## gas-phase ligand exchange via proton transfer NbI5 + HN(CH3)2 → Nb(N(CH3)2)I4 + HI
ωB97M-V//ωB97X-D3(BJ) results
remark: this method missed its lab check on activation energies; one step's saddle wasn't found in DFT
enthalpy of the singlet transition state for step 2 of 2 relative to the separated reactants at 298 K: 10.3 kJ mol⁻¹